Simulation summary

Q: What does PBEsol ΔSCF on r2SCAN geometries give for a F dopant on an O site (F_O) in ordered Hf0.5Zr0.5O2 (Pc, monoclinic) (polar orthorhombic phase, Hf and Zr in alternate (001) planes, charge +1, on the O site with 2 Hf at 2.04 to 2.13 Å and 1 Zr at 2.17 Å, atom: Zr with 6 O at 2.03 to 2.25 Å and 1 F at 2.32 Å, 2.3 Å from the defect) (remark: such values missed their lab check, which had only other elements)?
A: The Zr 3d core-level shift relative to the perfect crystal is 0.27 eV.

Task: estimate the PBEsol ΔSCF on r2SCAN geometries result for the C-F pair (C_O–F_O) in baddeleyite (ZrO2) (charge -1, on the O site with 4 Zr at 2.15 to 2.27 Å and the O site with 3 Zr at 2.05 to 2.16 Å, atom: Zr with 5 O at 2.08 to 2.29 Å, 1 C at 2.12 Å and 1 F at 2.35 Å, 2.1 Å from the defect) (remark: such values missed their lab check, which had only other elements).
Answer: Zr 3d core-level shift relative to the perfect crystal -1.06 eV

Q: What does r2SCAN ΔSCF on HSE06 geometries give for a Zr atom (bonded to 8 O at 2.05 to 2.48 Å; 2.1 Å into the amorphous Hf0.5Zr0.5O2 from the interface) in a stack of amorphous Hf0.5Zr0.5O2/amorphous SiO2 heterostructure (remark: atoms' shifts narrowly missed their lab check; one small model of the interface)?
A: The E_B − ⟨E_B⟩ for Zr 3d (average taken inside the amorphous Hf0.5Zr0.5O2) is 0.38 eV.